{"formula": "gaseous RuCl4", "case": "name: ruthenium tetrachloride", "xc": "binary-encounter-Bethe (BEB) theory on Hartree-Fock orbitals with an ωB97M-V threshold", "remark": "not checked against measurements; Hartree-Fock's electronic state may differ from DFT's; a ground state's spin is unsure", "σ_ion (total, electron impact, 70 eV) [Å²]": 16.1, "σ_ion (total, electron impact, 100 eV) [Å²]": 15.7, "σ_ion (total, electron impact, 200 eV) [Å²]": 12.5, "σ_ion (total, electron impact, 500 eV) [Å²]": 7.32, "σ_ion (total, electron impact, 1000 eV) [Å²]": 4.44}
{"formula": "neutral loss of OH on electron ionization of gaseous Al(OH)2 (products: Al(OH)⁺ + OH + 2 e⁻)", "xc": "r2SCAN-D4//ωB97X-D3(BJ)", "remark": "not checked against measurements", "0 K thermochemical threshold energy [eV]": 12.29}
{"formula": "monoclinic Ga2O3", "case": "substitutional P on the O site, 3-coordinated O site shared by two Ga tetrahedra, net charge +1, phosphorus shifted off the lattice site, phonon–carrier scattering omitted, N_defect = 1×10^20 cm^-3, orientation-averaged", "xc": "HSE06 (partly with r2SCAN force constants) + T-matrix and Boltzmann transport", "remark": "the same calculation in r2SCAN missed its lab check on dopants that give free carriers", "κ_lat at 300 K with the defects modeled as pure mass disorder [W/(m·K)]": 16.1}
{"formula": "hydroxylated ZrO2(-111) in the monoclinic phase, with 4.5 bridging OH/nm²", "case": "reaction OH* + BuPO3H2 → O2P(OH)Bu* + H2O (BuPO3H2 = butylphosphonic acid), simulation cell cross-section 1.33 nm²", "xc": "ωB97M-V//r2SCAN+rVV10", "remark": "not checked against measurements", "reaction energy from the separated reactants to the adsorbed products [eV]": -2.97, "energy of the separated products relative to the separated reactants [eV]": -1.60, "product desorption energy [eV]": 1.37}